DFT results

Compound	System	Functional	Remark	Core-level C 1s binding-energy shift (relative to C bonded to 3 H and C in gaseous SiMe3(NEt2)) [eV]
amorphous SiO2 after drying, with 1.4 free OH/nm² and exposed, strained Si centers	C atom (bonded to 3 H and C; 0.4 Å above the adsorbate-free surface's top heavy atom) of intact adsorbed SiMe3(NEt2), coverage 0.69 per nm²	HSE06 ΔSCF on r2SCAN+rVV10 geometries	not checked against measurements; one small patch, and a learned potential made the glass; the surface is metastable, as it has a lower form	0.28